Calculated properties

We ran ωB97M-V//ωB97X-D3(BJ) on the gas-phase dissociation BCl(NMe2)⁺ → BCl⁺ + NMe2 (remark: not checked against measurements) and found that its dissociation energy at 0 K is 7.22 eV.

We ran HSE on a Si dangling bond back-bonded to three Si atoms near the interface of a Si(001)/SiO₂/Hf₀.₅Zr₀.₅O₂ stack (depth 0.6 Å in the Si, upper (001) face against SiO₂, interface 1) (remark: one site in one model; one charge is only metastable; this method failed its lab check) and found that its vertical level above valence band of Si (charge +1 to 0) is 0.33 eV, its relaxation energy after the vertical transition (charge +1 to 0) is 0.33 eV and its mass-weighted displacement ΔQ between the charge states (+1/0) is 3.3 amu^½ Å.

When an O atom (bonded to 1 Ga and 3 Zn; 3.96 Å from the defect) at an O vacancy holding one H (charge -1; as H on metal; the missing O was bonded to 3 In and 1 Ga; nearest metals In at 1.6 Å, In at 1.8 Å, In at 2.2 Å, Zn at 3.5 Å and Ga at 3.6 Å) in a-InGaZnO₄ is calculated with r²SCAN (remark: not checked against measurements; a learned potential made the glass; metals trap two of the electrons, and in HSE06 such forms are almost never as stable as charge +1; without the cell's charged background, about 0.2 eV higher per unit of positive charge; with the core hole its sign may differ), the initial-state O 1s binding-energy shift (relative to its element's mean in the defect-free film) is 0.01 eV and the initial-state O 1s binding-energy shift (relative to the same atom without the defect) is -0.07 eV.

When SF₄ adsorbed on Cl-terminated Si(100)-(2×1) with one Cl per dimer atom (molecularly adsorbed at 0.85 per nm²) is calculated with ωB97M-V//r²SCAN+rVV10 (remark: not checked against measurements; at best metastable, as a reacted form is lower in r2SCAN+rVV10), the adsorption energy (negative if bound) is -0.24 eV.

We ran HSE06 on r²SCAN geometries on an O atom (bonded to 2 In, 1 Ga and 1 Zn at 1.98 to 2.27 Å) in amorphous indium gallium zinc oxide with an atomic ratio of In:Ga:Zn = 2:3:1 (sample 2, generated by quenching, no defect introduced) (remark: such values missed their lab check; a learned potential made the glass) and found that its quadrupole coupling C_Q of ¹⁷O is 2.23 MHz.

When an isolated neutral N–Co atom pair (spin-polarized (unrestricted), lowest state found) is calculated with scalar-relativistic CCSD(T) (remark: unlike r2SCAN's), the net number of unpaired spins (0.5 Å apart) is 0.00, the net number of unpaired spins (0.7 Å apart) is 0.00, the net number of unpaired spins (0.8 Å apart) is 0.00, the net number of unpaired spins (0.9 Å apart) is 0.00, the net number of unpaired spins (1 Å apart) is 0.00 and the net number of unpaired spins (1.1 Å apart) is 0.00.

When Rh(hfac)(CO)2 adsorbed on Rh(211) (hfac: hexafluoroacetylacetonate) is calculated with rev-vdW-DF2, the shortest bond from adsorbate Rh to surface Rh is 2.64 Å, the shortest bond from adsorbate C to surface Rh is 1.99 Å, the shortest bond from adsorbate O to surface Rh is 2.04 Å, the longest Rh-C bond length within the adsorbate is 2.04 Å, the longest C-O bond length within the adsorbate is 1.32 Å and the longest C-C bond length within the adsorbate is 1.56 Å.

When the reaction [C2H3O2]* + MoCl5 → Cl* + [C2H3O2]MoCl4* at a full inhibitor layer of acetic acid (bound by AcOH + OH* → C2H3O2* + H2O; 3.9 per nm²) on amorphous Ta₂O₅ with 4.7 OH/nm² (surface cell area 1.27 nm², p = 10 Pa) is calculated with transition-state theory on rev-vdW-DF2//r²SCAN+rVV10 (remark: not checked against measurements; from a constrained structure, not a true saddle; in the adsorbed product the ligand only bridges to the surface; one patch of a glass that a learned potential made; other bonds change too; the product can fall back, so it assumes a further step that takes 1 s; the slab has a lower form; with estimated vibrations), the log10 of the net rate per site in s⁻¹, ignoring competing reactions (250 °C) is -1.4, the log10 of the net rate per site in s⁻¹, ignoring competing reactions (400 °C) is -4.0 and the log10 of the net rate per site in s⁻¹, ignoring competing reactions (550 °C) is -5.7.

We ran r²SCAN on a rhodium-for-silicon substitution in beta-trisilicon tetranitride (lowest-energy configuration for each charge state) (remark: the supercell may bias an open shell's anisotropy; not checked against measurements) and found that its lowest principal value of the elastic dipole (positive if it expands the crystal) (charge -1, Fermi level at the valence band top) is 4.5 eV, its middle principal value of the elastic dipole (positive if it expands the crystal) (charge -1, Fermi level at the valence band top) is 17.5 eV and its highest principal value of the elastic dipole (positive if it expands the crystal) (charge -1, Fermi level at the valence band top) is 21.5 eV.

We ran HSE on a vacancy of P in zinc-blende GaP (F-43m) (charge -2, spin 1/2, about C2 symmetry, nucleus: Ga with 3 P at 2.39 to 2.58 Å and 1 Ga at 2.73 Å, 3.25 Å from the atom with the most spin, mean of 2 alike) (remark: this charge is never the stable one; rough, as it's sensitive to the k-mesh; the isotropic part lacks core polarization) and found that its isotropic ⁶⁹Ga hyperfine coupling a is 359 MHz and its axial ⁶⁹Ga hyperfine coupling b (A∥ = a + 2b) is 11.0 MHz.

When the dissociative attachment process e + ReH₂ → H⁻ + ReH in the gas phase is calculated with CCSD(T)//ωB97X-D3(BJ) (remark: not checked against measurements; a ground state's spin is unsure), the thermochemical threshold energy at 0 K is 1.88 eV.

We ran rev-vdW-DF2 on the reaction Co(tmeda)Cl* + AlH(CH3)2Cl* → Co(tmeda)(CH3)Cl* + AlH(CH3)Cl* on Al/Co-terminated CoAl(110) (tmeda: tetramethylethylenediamine) (remark: this method missed its lab check; only an estimate, as no saddle converged) and found that its activation barrier from the separately adsorbed reactants is 1.09 eV.

When neutral Al–Sb bond hydrolysis in Al(OH)₂(H₂O)–SbH₂ (AlSb cluster model) in water (+3 explicit H2O, pure H2O, hydrolysis) is calculated with PBE0-D3(BJ)/SMD//B3LYP-D4 (remark: this method missed its lab check; the change with temperature is unreliable; the metal has fewer neighbors than in many solids, so may react far more easily than its film; the metal may hold too few waters; ωB97M-V's barriers on metals are below measured ones), the log10 of the Eyring rate per bond in s⁻¹ (80 °C, in pure water) is 8.7 and the log10 of the Eyring rate per bond in s⁻¹ (160 °C, in pure water) is 9.0.

We ran ωB97M-V//ωB97X-D3(BJ) on the gas-phase dissociation HfCp2H2⁻ → HfCpH2 + Cp⁻ (remark: not checked against measurements) and found that its dissociation energy at 0 K is 3.34 eV.

We ran LC-ωPBE-D3(BJ)/SMD//B3LYP-D4 on the reaction In(OH)₂(H₂O)-PH₂ + CH3COOH (aq, In-P cleavage, InP cluster model) (with 3 more explicit water molecules and 1 mol dm⁻³ etchant, entering group attaches to the metal first, not the most favourable route found) (remark: this method missed its lab check; the metal has fewer neighbors than in many solids, so may react far more easily than its film; the metal may hold too few waters; ωB97M-V's barriers on metals are below measured ones) and found that its Gibbs energy barrier at 25 °C (largest rise from the reactants or any minimum reached first) is 89.4 kJ/mol.

We ran r²SCAN on r²SCAN+rVV10 geometries on reacted MoOCl4 (split into Cl3MoO (on Mo and O) and Cl (on Mo)) on Mo(110) slab with a p(2×1) array of O adatoms in threefold-coordinated hollows (½ monolayer) (areal coverage of 0.89 per square nanometer) (remark: other products may be lower) and found that its work function with the adsorbate is 5.75 eV.

When monoclinic ZrO₂ of space group P21/c doped with La (3.12% of cation sites) and Y (3.12% of cation sites), compensated by vacancies on 1.56% of O sites (stress-free, Zr₃₀LaYO₆₃ SQS supercell, one configuration) is calculated with r²SCAN+rVV10, the effective coordination number of La is 5.8, the mean bond length of La is 2.365 Å, the effective coordination number of Zr is 6.6, the mean bond length of Zr is 2.141 Å, the effective coordination number of Y is 6.8 and the mean bond length of Y is 2.258 Å.

When a vacancy on O's site in β-gallia (C2/m) (fourfold-coordinated O site, neutral, defect concentration 1×10²⁰ cm⁻³, directionally averaged) is calculated with r²SCAN + T-matrix and Boltzmann transport (remark: this method missed its lab check; probably a little high, from the phonon mesh; a lower structure may have been missed; this charge state may not be the stable one), the reduction of the lattice thermal conductivity at 300 K is 19 % and the added thermal resistivity at 300 K is 12 m K/kW.

We ran HSE06 on r²SCAN geometries on an O atom (bonded to 4 Zn at 1.96 to 2.05 Å) in non-crystalline In-Zn oxide of metal composition In:Zn = 1:2 (sample 1, generated by quenching, no defect introduced) (remark: such values missed their lab check; a learned potential made the glass) and found that its quadrupole coupling C_Q of ¹⁷O is 2.02 MHz.

When a copper-for-carbon substitution in tungsten semicarbide (P3̄1m) (lowest-energy inequivalent site) is calculated with optB86b-vdW on r²SCAN geometries (remark: not checked against measurements), the solution energy (against bulk Cu and diamond) is 3.46 eV.

When polar orthorhombic (Pca21) HfO2 with Zr on 25% of the cation sites, with the dopants filling adjacent cation planes in turn, normal to the polar phase's c axis (stress-free, Hf24Zr8O64 cell) is calculated with r²SCAN (remark: not checked against measurements), the mean optical permittivity is 4.79.

We ran PBEsol + spin-orbit coupling + Landauer transport on the Σ49 (9-14)[11-2] symmetric tilt grain boundary in bcc Ta (remark: the same calculation in r2SCAN missed its lab check; may include another fault beside the boundary; may depend on the cell's size) and found that its specific resistance is 1.44 fΩ m², its mean electron reflection probability is 72.0 % and its Landauer conductance per area is 0.4990 ×10¹⁵ S/m².

We ran HSE06+D3(BJ)//r²SCAN+rVV10 on the m-HfO₂(1̄11)-supported Mn_4 cluster (bare support) (lowest-energy isomer identified, without surface reaction) (remark: the same calculation in r2SCAN+rVV10 missed its lab check; rests on an intact structure that is metastable against reacting with the surface) and found that its binding energy per atom against isolated adatoms (positive if bound) is 0.45 eV.

We ran HSE06-D3(BJ)//r²SCAN+rVV10 on the reaction O-[C5H15N2Si]* + HfCl4 → O-HfCl3* + [C5H15N2Si]Cl at a full inhibitor layer of tris(dimethylamino)(methyl)silane (bound by SiMe(NMe2)3 + H* → SiC5H15N2* + C2H7N; 1.4 per nm²), less one molecule per cell, on amorphous SiO₂ with 4.1 OH/nm² (in-plane cell area 1.45 nm²) (remark: not checked against measurements; one patch of a glass that a learned potential made; the slab has a lower form) and found that its transition-state energy (relative to the separated reactants) is 0.37 eV, its activation barrier (from the adsorbed state) is 1.91 eV, its reaction energy (from the separated reactants to the adsorbed products) is -0.58 eV and its reaction energy (from the separated reactants to the separated products) is 0.45 eV.

When the reaction O-H* + HBpin → O-B(pin)* + H2 (HBpin = pinacolborane) on amorphous Al₂O₃ with 7.2 OH/nm² (surface cell area 1.11 nm², p = 10 Pa) is calculated with transition-state theory on HSE06-D3(BJ)//r²SCAN+rVV10 (remark: not checked against measurements; one patch of a glass that a learned potential made; other bonds change too; the slab has a lower form), the log10 of the rate constant of desorption of the gaseous product in s⁻¹ (250 °C) is 12.9.

We ran GGA-PBEsol on the barium hafnium oxide Ba₃Hf₂O₇ (I4/mmm) (remark: this method missed its lab check) and found that its calculated band gap is 3.55 eV.

We ran HSE on P42/nmc tetragonal Hf₀.₅Zr₀.₅O₂, Sr on 3.12% of cation sites, compensating O vacancies on 1.56% of O sites (stress-free, Zr₁₆Hf₁₅SrO₆₃ SQS supercell, one configuration) (remark: not checked against measurements; the tetragonal cell is distorted, and is tetragonal only on average) and found that its calculated band gap (counting any defect levels) is 5.64 eV.

We ran ωB97M-V//ωB97X-D3(BJ) on gaseous AcOtBu (name: tert-butyl acetate) and found that its vertical ionization energy is 9.92 eV and its adiabatic ionization energy is 9.52 eV.

We ran r²SCAN+rVV10 on polar orthorhombic (Pca21) HfO2 with Y on 6.25% of the cation sites and compensating vacancies on 1.56% of the O sites ((001) film at +1% biaxial strain, one quasi-random Hf30Y2O63 cell) and found that its volume per cation site is 33.95 Å³, its mean polar displacement of the anions from their fluorite sites is 0.264 Å and its mean in-plane stress (positive if tensile) is 4.5 GPa.

When one Li atom on free-standing pristine graphene, at 4% biaxial tension (where it lands) is calculated with r²SCAN+rVV10 (remark: this method missed its lab check), the distance from the sheet's mid-plane is 1.71 Å.

When the aqueous equilibrium [Mn(NH3)3(H2O)3]²⁺ + NH3 ⇌ [Mn(NH3)4(H2O)2]²⁺ + H2O is calculated with ωB97M-V/SMD//B3LYP-D4 with no outer waters (remark: this method missed its lab check; the method's mean absolute error on like measurements is 8.1 log units), the log10 of the binding constant at 25 °C is 2.5 and the standard Gibbs energy of reaction at 25 °C is -14.4 kJ/mol.

When one fluorine atom incorporated on the nickel sublattice of NiSi at 1.6 Å below the Ni/Si-terminated (010) face (F relaxes to an off-site position, axes chosen so that b < a < c) is calculated with rev-vdW-DF2 (remark: this method missed its lab check on pure metals; metastable, as the impurity lies over 1 eV lower away from the site), the substitution energy (F taken from gaseous HF minus ½ H2, Ni returned to ferromagnetic solid Ni) is 3.28 eV and the segregation energy (from the like site 5.0 Å deep, negative if this site is favored) is 0.09 eV.